DFT results

Task: estimate the RPBE//rev-vdW-DF2 result for decomposition of adsorbed CC(O)O to adsorbed CO2 and adsorbed atomic carbon on the Ru(0001) surface.
Answer: ETS − EIS, with the adsorbed reactant as initial state 0.49 eV

Q: What does r²SCAN+rVV10//rev-vdW-DF2 give for CH2C(O)CHC(CH2)O* dissociation to CH2C(O)CHC(CH)O* + H* at the (111) surface of molybdenum (remark: the same calculation in rev-vdW-DF2 missed its lab check)?
A: The ETS − EIS, with the adsorbed reactant as initial state is 1.04 eV.

Q: What does r²SCAN+rVV10//rev-vdW-DF2 give for the reaction Ir(cod)(Cp)* → Ir(cyclo[CCH2CH2CHCHCH2CH2CH])(Cp)* + H* on Ir(111) (cod: 1,5-cyclooctadiene) (remark: the same calculation in rev-vdW-DF2 missed its lab check)?
A: The ETS − EIS, with the adsorbed reactant as initial state is 0.20 eV and the TS energy vs. gas-phase reactant is -1.36 eV.

Task: estimate the RPBE//rev-vdW-DF2 result for the reaction Rh(hfac)* → Rh* + hfac* on Rh(211) (hfac: hexafluoroacetylacetonate) (remark: the barrier may be too low, as DFT didn't follow the whole path; the saddle is mainly another motion than the bond's breaking).
Answer: ETS − EIS, with the adsorbed reactant as initial state 0.58 eV